Within GGA-PBEsol, the (110) surface of CuSe [F-43m] (5.7 Å film) is found to have a surface energy of 0.6 J/m².

Within GGA-PBE, 1H-CaAlSi(11-20) (10.5 Å slab) (remark: doubtful: it includes the strain energy of another functional's geometry) is found to have a surface energy of 1.0 J/m².

Within GGA-PBE, alpha-Fe(001) (14.2 Å slab) is found to have a surface energy of 2.5 J/m². When Fe (Im-3m) is measured, the mean surface energy is 2 J/m² (rounded value).

CdHgZn2S4(11-20) [P3m1] (5.9 Å slab) was studied in GGA-PBE (remark: doubtful: it includes the strain energy of another functional's geometry), where its surface energy equals 0.3 J/m².